{"compound": "Bi6HfO8(PO4)2", "space_group": "C2, No. 5", "system": "Nb at the Hf position, in the growth that favours it most", "method": "r2SCAN with HSE06 band edges", "remark": "further charges may be stable", "formation energy with Fermi level at valence band top (charge +1) [eV]": -2.53, "formation energy with Fermi level at valence band top (charge 0) [eV]": 0.95, "formation energy with Fermi level at valence band top (charge -1) [eV]": 4.97, "formation energy with Fermi level at valence band top (charge -2) [eV]": 9.03, "formation energy with Fermi level at valence band top (charge -3) [eV]": 12.94}
{"compound": "Hf4ZnAlC2", "space_group": "P-6m2, No. 187", "method": "r²SCAN", "elastic constant (C44) [GPa]": 72.9}
{"compound": "LaOsN3", "space_group": "P21/c", "method": "r²SCAN", "quadrupole coupling size (Os) [MHz]": 561, "highest NQR line (Os) [MHz]": 286}
{"compound": "K2AmTeO6", "space_group": "Fm-3m", "method": "r²SCAN", "volume [Å³ per atom]": 14.2}